When a neutral vacancy on the lanthanum sublattice in TaLaN2O (Pbcm) (vs. pure elements, 40 atoms/cell) is calculated with DFT-r2SCAN, the formation energy is 9.95 eV.
When a neutral O vacancy (site 1 of 5) in LuScHfO5 (Cmc21) (32-atom cell, from the pure elements) is calculated with DFT-r2SCAN, the formation energy is 6.91 eV.
We ran DFT-r2SCAN on a neutral native selenium interstitial in Hg3CdSeTe3 (Amm2) (vs. pure elements, 32 atoms/cell) and found that its formation energy is 1.08 eV.
We ran GAM on a neutral vacancy on the germanium sublattice in TlGeI3 (Pnma) (vs. pure elements, 40 atoms/cell) (remark: doubtful: it includes the strain energy of another functional's geometry) and found that its formation energy is 1.74 eV.
When neutral antimony on the gallium site (site 5 of 5) in Ga5InP3Sb3 (P1) (vs. pure elements, 24 atoms/cell) is calculated with DFT-PBEsol, the formation energy is 1.79 eV.
We ran DFT-HSE06 on neutral titanium on the silicon site (site 8 of 8) in NiTi5Zr2Si8 (Pm) (vs. pure elements, 32 atoms/cell) (remark: doubtful: it includes the strain energy of another functional's geometry) and found that its formation energy is 2.79 eV.
We ran r²SCAN+SOC on a neutral vacancy on the boron sublattice in Rh2BaB2 (I4/mmm) (vs. pure elements, 25 atoms/cell) (remark: doubtful: it includes the strain energy of another functional's geometry) and found that its formation energy is 1.72 eV.
We ran DFT-HSE06 on a neutral Mg vacancy in MgZr3N (Pm-3m) (35-atom cell, from the pure elements) (remark: doubtful: it includes the strain energy of another functional's geometry) and found that its formation energy is 3.01 eV.
When a neutral Ge vacancy (4-fold site) in IrGe2 (C2/m) (36-atom cell, Ge-rich) is calculated with DFT-HSE06 (remark: doubtful: it includes the strain energy of another functional's geometry), the formation energy is 2.23 eV.
We ran DFT-r2SCAN on neutral hafnium on the titanium site in ordered Hf0.5Ti0.5Mn2 (F-43m) (vs. pure elements, 24 atoms/cell) (remark: doubtful) and found that its formation energy is 0.09 eV.
When a neutral vacancy on the tellurium sublattice (site 5 of 7) in Hg3Cd3MgTe7 (Cm) (vs. pure elements, 42 atoms/cell) is calculated with DFT-PBEsol, the formation energy is 2.29 eV.
When a neutral vacancy on the gold sublattice (site 3 of 4) in Al8Au4CaSi (P4mm) (vs. pure elements, 28 atoms/cell) is calculated with SevenNet-0 (machine-learned potential), the formation energy is 1.96 eV.
When the neutral carbon interstitial in AgRhMg3 (Cmcm) (vs. pure elements, 30 atoms/cell) is calculated with DFT-PBEsol, the formation energy is 1.67 eV.
When a neutral native carbon interstitial in GaTi2C (R-3m) (vs. pure elements, 64 atoms/cell) is calculated with r²SCAN+SOC, the formation energy is 1.25 eV.
We ran DFT (LDA) on neutral aluminum on the antimony site (site 5 of 7) in Al2Ga3In2Sb7 (Imm2) (vs. pure elements, 28 atoms/cell) (remark: doubtful: it includes the strain energy of another functional's geometry) and found that its formation energy is 1.55 eV.
When neutral zirconium on the titanium site (site 2 of 3) in ordered Zr0.625Ti0.375N (P2/m) (vs. pure elements, 32 atoms/cell) is calculated with DFT-r2SCAN, the formation energy is -0.01 eV.